Calculated properties

r²SCAN run on rhombohedral Nb₃LaSr₃O₁₂ (R3, rhombohedral) (remark: signs depend on the cell's orientation) finished: r11 Pockels coefficient = -4.99 pm/V, r33 Pockels coefficient = 3.27 pm/V, r51 Pockels coefficient = 3.18 pm/V, r22 Pockels coefficient = 1.40 pm/V, r13 Pockels coefficient = 1.25 pm/V, r41 Pockels coefficient = -1.14 pm/V
r²SCAN run on hexagonal CsCaCO₃F (P-62m, hexagonal) (remark: signs depend on the cell's orientation) finished: r11 Pockels coefficient = -1.78 pm/V
r2SCAN and r2SCAN+rVV10 run on monoclinic BeCN₂ (Cm, monoclinic) (remark: signs depend on the cell's orientation) finished: r13 Pockels coefficient = -0.54 pm/V, r51 Pockels coefficient = -0.09 pm/V, r53 Pockels coefficient = 0.07 pm/V, r31 Pockels coefficient = -0.04 pm/V
r2SCAN and r2SCAN+rVV10 run on orthorhombic Ga2Se3 (Imm2) (remark: signs depend on the cell's orientation) finished: r51 Pockels coefficient = 5.25 pm/V, r13 Pockels coefficient = 4.19 pm/V, r42 Pockels coefficient = -3.09 pm/V, r23 Pockels coefficient = -2.94 pm/V, r33 Pockels coefficient = 1.86 pm/V
r2SCAN and r2SCAN+rVV10 run on KLaGeSe4 (P21) (remark: signs depend on the cell's orientation) finished: r41 Pockels coefficient = 0.11 pm/V, r63 Pockels coefficient = -0.10 pm/V
r2SCAN and r2SCAN+rVV10 run on orthorhombic BiO₄N (Aem2, orthorhombic) (remark: signs depend on the cell's orientation) finished: r42 Pockels coefficient = 12.0 pm/V, r33 Pockels coefficient = 11.5 pm/V, r23 Pockels coefficient = 7.77 pm/V, r13 Pockels coefficient = -2.58 pm/V, r51 Pockels coefficient = -0.12 pm/V
r²SCAN run on La6MgSn2S14 (P3) (remark: signs depend on the cell's orientation) finished: r33 Pockels coefficient = 1.15 pm/V, r13 Pockels coefficient = -0.93 pm/V, r51 Pockels coefficient = 0.27 pm/V, r41 Pockels coefficient = 0.12 pm/V, r22 Pockels coefficient = -0.06 pm/V, r11 Pockels coefficient = 0.03 pm/V
r2SCAN and r2SCAN+rVV10 run on tetragonal Ga₂MgSe₄ (I-4, tetragonal) (remark: signs depend on the cell's orientation) finished: r41 Pockels coefficient = -3.01 pm/V, r63 Pockels coefficient = -2.73 pm/V, r13 Pockels coefficient = 0.74 pm/V, r51 Pockels coefficient = 0.50 pm/V
r2SCAN and r2SCAN+rVV10 run on Mg3Te2Se (Cc) (remark: signs depend on the cell's orientation) finished: r33 Pockels coefficient = 0.99 pm/V, r11 Pockels coefficient = -0.66 pm/V, r62 Pockels coefficient = 0.64 pm/V, r21 Pockels coefficient = 0.64 pm/V, r42 Pockels coefficient = -0.47 pm/V, r51 Pockels coefficient = -0.46 pm/V
r²SCAN run on cubic YOF (F-43m, cubic) (remark: signs depend on the cell's orientation) finished: r41 Pockels coefficient = -6.70 pm/V
r2SCAN and r2SCAN+rVV10 run on triclinic Au₂BaGeSeS₃ (P1, triclinic) (remark: signs depend on the cell's orientation) finished: r32 Pockels coefficient = 0.67 pm/V, r23 Pockels coefficient = -0.54 pm/V, r42 Pockels coefficient = -0.52 pm/V, r22 Pockels coefficient = -0.51 pm/V, r61 Pockels coefficient = 0.50 pm/V, r43 Pockels coefficient = 0.48 pm/V
r²SCAN run on Zn2VIO7 (Pc) (remark: signs depend on the cell's orientation) finished: r51 Pockels coefficient = -4.01 pm/V, r42 Pockels coefficient = -3.00 pm/V, r23 Pockels coefficient = -2.96 pm/V, r33 Pockels coefficient = -2.14 pm/V, r31 Pockels coefficient = -2.05 pm/V, r21 Pockels coefficient = 1.78 pm/V
r²SCAN run on BaB5O7F3 (Cmc21) (remark: signs depend on the cell's orientation) finished: r51 Pockels coefficient = 1.46 pm/V, r13 Pockels coefficient = 1.10 pm/V, r33 Pockels coefficient = -0.81 pm/V, r42 Pockels coefficient = -0.42 pm/V, r23 Pockels coefficient = -0.17 pm/V
r²SCAN run on orthorhombic In₂Ca₂O₅ (Ima2, orthorhombic) (remark: signs depend on the cell's orientation) finished: r33 Pockels coefficient = -2.51 pm/V, r51 Pockels coefficient = 1.49 pm/V, r13 Pockels coefficient = 1.00 pm/V, r42 Pockels coefficient = 0.49 pm/V, r23 Pockels coefficient = 0.23 pm/V
r²SCAN run on trigonal Mg₂CaAsP (P3m1, trigonal) (remark: signs depend on the cell's orientation) finished: r33 Pockels coefficient = 0.74 pm/V, r51 Pockels coefficient = 0.12 pm/V, r22 Pockels coefficient = -0.12 pm/V, r13 Pockels coefficient = 0.04 pm/V
r²SCAN run on SrPbSiO4 (P212121) (remark: signs depend on the cell's orientation) finished: r63 Pockels coefficient = 2.30 pm/V, r41 Pockels coefficient = 1.63 pm/V, r52 Pockels coefficient = 0.06 pm/V
r2SCAN and r2SCAN+rVV10 run on trigonal Mo₂WS₆ (P3m1, trigonal) (remark: signs depend on the cell's orientation) finished: r22 Pockels coefficient = 0.15 pm/V, r51 Pockels coefficient = -0.04 pm/V, r13 Pockels coefficient = -0.02 pm/V, r33 Pockels coefficient = 0.02 pm/V